Calculated properties

We ran r2SCAN on BaCdS2 (space group R-3m) (remark: without LO-TO splitting) and found that its highest zone-center phonon frequency is 392 cm-1. We ran MACE-MPA-0 (machine-learned potential) on tetragonal NiK$_2$Sr$_2$O$_2$S$_2$ (space group I4/mmm) (with the lattice vectors of Sr$_2$K$_2$NiO$_2$Se$_2$) (remark: without LO-TO splitting) and found that its highest zone-center phonon frequency is 360 cm-1. We ran HSE06 on orthorhombic K$_3$H$_2$F (space group Immm) (pressure: 1.5 GPa) (remark: without LO-TO splitting) and found that its highest zone-center phonon frequency is 750 cm-1. When tetragonal BiCa$_2$K$_2$As (space group P4mm) is calculated with MACE-MPA-0+D3(BJ) (machine-learned potential) (remark: without LO-TO splitting), the highest zone-center phonon frequency is 199 cm-1.